Formula & Symmetry & Functional & Reflectance dip wavelength [nm] & Minimum reflectance of the dip [%] \\
\hline
ordered Ba$_{0.25}$Ca$_{0.75}$Mg$_{2}$ & #160 & DFT (r2SCAN) & 460 & 51 \\